Simulation summary

DFT-r2SCAN run on PtI2Br (C2/c) finished: mean I–neighbor distance (2 nearest neighbors) = 2.812 angstrom, mean Br–neighbor distance (2 nearest neighbors) = 2.480 angstrom
r²SCAN+rVV10 run on Br2 I1 Ir1 (C2) finished: mean I–neighbor distance (2 nearest neighbors) = 2.638 angstrom, mean Br–neighbor distance (2 nearest neighbors) = 2.510 angstrom